{"compound": "takedaite (Ca3(BO3)2)", "system": "(01-12) facet", "method": "r2SCAN", "surface energy [J m-2]": 0.8}